With PET-OMat-S (machine-learned potential), we obtain for a (110)-oriented surface of Ni4PtFeMn4 (P4mm, no. 99) (d_slab = 8.2 Å) a surface energy of 1.85 J/m^2.
Calculations on W substituting for Mo in TiMoCoAl (F-43m) (1 in 8) with PBEsol+DMFT yield a largest paramagnetic-state d-shell local moment at long times of 0.483 μB and a maximum instantaneous local moment of a d shell of 1.749 μB.
Calculations on aluminum on the gallium site (AlGa) (site 2 of 3) in Ga5In2Sb7 (I-4m2, no. 119) (site fraction 1/10) with HISS yield a calculated widest gap in the density of states around EF of 0.851 eV and a calculated E_LUMO − E_HOMO of 0.851 eV.
With PET-OMAD-S (machine-learned potential), we obtain for Y substituting for Sc (10-fold site) in Sc2PdZn5 (P21/m) (1 in 8) an energy of substitution of 0.16 eV.
With WC, we obtain for SnAuYCa (F-43m, no. 216) (remark: doubtful: it includes the strain energy of another functional's geometry) a ΔEf of -0.80 eV/atom.
Calculations on a (100)-oriented surface of Bi2In3Ca (C2/c, no. 15) (d_slab = 10.6 Å) with HISS yield a calculated energy gap of 0.00 eV.
Calculations on a (010)-oriented surface of IrFeB (Fdd2, no. 43) (d_slab = 9.7 Å) with r²SCAN yield an electronic density of states near the Fermi level (within about 0.2 eV) of 0.479 states/eV per atom, a spin polarisation of the electronic states near the Fermi level of -40.89 % and a largest local magnetic moment (spin contribution) of 3.078 μB.
Calculations on AgErTe2 (P-421m, no. 113) with r²SCAN yield a mean atomic volume of 29.6 Å3/atom.
With GAM, we obtain for V2Ta2Si4As3P (I4mm, no. 107) an electronic density of states near the Fermi level (within about 0.4 eV) of 0.279 states/eV per atom and a formation energy referenced to the P4mm phases of TaVSi2As2 and TaVSi2P2 of 31.19 meV per atom.
With GGA-PBEsol, we obtain for a neutral In vacancy in CaInGe (P63/mmc) (36-atom cell) an electronic density of states near the Fermi level (within about 0.4 eV) of 0.241 states/eV per atom.
With r2SCAN+D3(BJ), we obtain for antimony on the germanium site (SbGe) in KGeCl3 (P21/m, no. 11) (site fraction 1/6) (remark: doubtful: it includes the strain energy of another functional's geometry) an energy of substitution of 1.41 eV.
With PET-OMAD-S (machine-learned potential), we obtain for Ag2Te2S (C2/m, no. 12) a mean atomic volume of 26.2 Å3/atom.
Calculations on Pd3CuZn (Cmcm) with r²SCAN yield a ΔEf of -0.34 eV/atom.
Calculations on a (100)-oriented surface of Co2RuTa (I4/mmm, no. 139) (d_slab = 7.4 Å) with HISS yield an electron work function of 4.32 eV.
With MACE-MPA-0 (machine-learned potential), we obtain for Y3PtAl3Ge2 (P-62m) an elastic modulus C44 of 66.43 GPa, a Hill-averaged Poisson ratio of 0.274, an isotropic aggregate VP of 4.795 km s⁻¹, a polycrystalline transverse sound velocity of 2.677 km s⁻¹ and a ΘD (elastic) of 325.6 K.
Calculations on Rb substituting for Ba in cubic perovskite BaNbO3 (Pm-3m) (1 in 8) with GGA-PBEsol yield an electronic density of states near the Fermi level (within about 0.4 eV) of 0.257 states/eV per atom.